First-principles data

Formula & Space group & Theory & Remark & Result \\
\hline
Be8SeO7 & P3m1 & GGA-PBEsol & - & orientationally averaged effective hole mass (harmonic average) 0.762 m₀; G$_{Hill}$ 114.1 GPa; aggregate Young's modulus Y (VRH) 282.4 GPa; maximum phonon frequency at Γ (simulation cell) 902.0 cm⁻¹; excess enthalpy over a mechanical mixture of P63mc BeO and P63mc BeSe 235.0 meV per atom; VRH Poisson's ratio 0.237 \\
tin hafnium oxide SnHfO$_3$ & R3m & WC & - & orientationally averaged effective hole mass (harmonic average) 0.885 m₀ \\
SrGaAlS4 & P4/nbm & r2SCAN+rVV10+SOC & - & orientationally averaged effective hole mass (harmonic average) 0.894 m₀ \\
kesterite Cu$_2$CdGeS$_4$ & - & PBEsol+D3 & - & orientationally averaged effective hole mass (harmonic average) 0.227 m₀ \\
ZnGe$_3$O$_4$ & Pmm2 & rVV10 & - & orientationally averaged effective hole mass (harmonic average) 0.831 m₀ \\
Hf$_2$Te$_2$SeS$_7$ & P1 & r2SCAN+D3(BJ) & - & orientationally averaged effective hole mass (harmonic average) 0.255 m₀; maximum phonon frequency at Γ (simulation cell) 323.2 cm⁻¹; excess enthalpy over a mechanical mixture of C2/m HfTeSe$_4$ and C2/m HfTeS$_4$ -5.120 meV per atom \\
Ag2CoBr4 & I-42m & BEEF-vdW & - & orientationally averaged effective hole mass (harmonic average) 2.006 m₀; largest on-site spin moment 2.414 μ_B \\
CsKTlTaSe4 & I222 & r²SCAN & doubtful & orientationally averaged effective hole mass (harmonic average) 1.143 m₀ \\
sodium lithium telluride NaLiTe & F$\bar{4}$3m & AM05 & - & orientationally averaged effective hole mass (harmonic average) 0.592 m₀; G$_{Hill}$ 11.63 GPa; aggregate Young's modulus Y (VRH) 29.84 GPa; elastic constant C$_{11}$ 39.80 GPa; elastic constant C$_{12}$ 14.50 GPa \\
strontium calcium molybdenum oxide Sr$_2$CaMoO$_6$ & C2/m & r²SCAN & - & orientationally averaged effective hole mass (harmonic average) 3.141 m₀ \\
barium thallium indium phosphide Ba$_4$Tl$_3$InP$_4$ & Cm & r2SCAN+D4 & - & orientationally averaged effective hole mass (harmonic average) 0.517 m₀ \\
strontium beryllium arsenide SrBe$_2$As$_2$ & I4/mmm & BEEF-vdW & - & orientationally averaged effective hole mass (harmonic average) 0.198 m₀; G$_{Hill}$ 28.62 GPa; aggregate Young's modulus Y (VRH) 74.09 GPa; elastic constant C$_{11}$ 151.9 GPa; elastic constant C$_{12}$ 8.75 GPa \\
NaCP & Cc & HSE & - & orientationally averaged effective hole mass (harmonic average) 3.113 m₀ \\
K$_6$B$_2$AsP$_3$ & P1 & GGA-PBEsol & - & orientationally averaged effective hole mass (harmonic average) 1.129 m₀; G$_{Hill}$ 8.09 GPa; aggregate Young's modulus Y (VRH) 21.34 GPa; maximum phonon frequency at Γ (simulation cell) 1106 cm⁻¹; excess enthalpy over a mechanical mixture of C2/c K$_3$BP$_2$ and C2/c K$_3$BAs$_2$ 0.318 meV per atom; VRH Poisson's ratio 0.318 \\
francium zinc hydride Fr$_2$ZnH$_4$ & I4/mmm & GGA-PBEsol & - & orientationally averaged effective hole mass (harmonic average) 0.858 m₀; G$_{Hill}$ 13.12 GPa; aggregate Young's modulus Y (VRH) 31.11 GPa; elastic constant C$_{11}$ 37.19 GPa; elastic constant C$_{12}$ 11.26 GPa \\
cesium bismuth telluride CsBiTe$_2$ & R$\bar{3}$m & GGA-PBEsol & doubtful & orientationally averaged effective hole mass (harmonic average) 0.623 m₀ \\
scandium indium selenide ScInSe$_3$ & P2$_1$/m & GGA-PBEsol & - & orientationally averaged effective hole mass (harmonic average) 0.361 m₀; G$_{Hill}$ 13.11 GPa; aggregate Young's modulus Y (VRH) 34.33 GPa; VRH Poisson's ratio 0.310; polycrystalline longitudinal sound velocity 3.102 km/s \\
Ge$_2$SSe$_3$ & C2 & LDA & - & orientationally averaged effective hole mass (harmonic average) 0.372 m₀ \\
lithium calcium magnesium bromide Li$_2$CaMgBr$_6$ & R3 & r2SCAN+D3(BJ) & - & orientationally averaged effective hole mass (harmonic average) 1.006 m₀ \\
sodium barium phosphide Na$_4$BaP$_2$ & R$\bar{3}$m & optB88-vdW & - & orientationally averaged effective hole mass (harmonic average) 0.758 m₀ \\
CaBi2S2O2 & Cm & r2SCAN+D4 & - & orientationally averaged effective hole mass (harmonic average) 1.218 m₀ \\
NaBaCaAgBr$_6$ & R3 & r2SCAN+D3(BJ)-ATM & doubtful & orientationally averaged effective hole mass (harmonic average) 2.784 m₀ \\
TaNb$_2$S$_6$H$_3$ & Cm & rVV10 & - & orientationally averaged effective hole mass (harmonic average) 1.048 m₀; G$_{Hill}$ 34.07 GPa; aggregate Young's modulus Y (VRH) 85.62 GPa; VRH Poisson's ratio 0.257 \\
rubidium lanthanum gold bromide RbLaAu$_2$Br$_6$ & R3 & EV93 & doubtful & orientationally averaged effective hole mass (harmonic average) 0.929 m₀ \\
CsNaMg$_2$SbAs & Imm2 & r²SCAN & - & orientationally averaged effective hole mass (harmonic average) 0.580 m₀; maximum phonon frequency at Γ (simulation cell) 329.2 cm⁻¹; excess enthalpy over a mechanical mixture of P4mm CsNaMg$_2$Sb$_2$ and P4mm CsNaMg$_2$As$_2$ 6.742 meV per atom \\
Ca$_2$P$_2$O$_7$ & C2/m & r²SCAN & - & orientationally averaged effective hole mass (harmonic average) 2.538 m₀ \\
RbYRuH6 & F-43m & HSE & doubtful & orientationally averaged effective hole mass (harmonic average) 4.292 m₀ \\
Zn3SeTe2 & Cc & LDA & - & orientationally averaged effective hole mass (harmonic average) 0.201 m₀ \\
AsSeBr & P3m1 & LDA & - & orientationally averaged effective hole mass (harmonic average) 0.662 m₀ \\
Sc$_4$S$_4$TeSe & Imm2 & r²SCAN & doubtful & orientationally averaged effective hole mass (harmonic average) 2.872 m₀ \\
Mg$_4$ZnS$_2$Te$_2$Se & Cm & GGA-PBEsol & - & orientationally averaged effective hole mass (harmonic average) 0.630 m₀; G$_{Hill}$ 16.43 GPa; aggregate Young's modulus Y (VRH) 44.27 GPa; maximum phonon frequency at Γ (simulation cell) 354.5 cm⁻¹; excess enthalpy over a mechanical mixture of Imm2 Mg$_4$ZnS$_2$Se$_3$ and Imm2 Mg$_4$ZnS$_2$Te$_3$ -2.107 meV per atom; VRH Poisson's ratio 0.347 \\
sodium lithium iodide Na$_4$LiI$_5$ & Immm & GGA-PBEsol & - & orientationally averaged effective hole mass (harmonic average) 0.738 m₀; G$_{Hill}$ 9.89 GPa; aggregate Young's modulus Y (VRH) 25.05 GPa; VRH Poisson's ratio 0.267; polycrystalline longitudinal sound velocity 2.833 km/s \\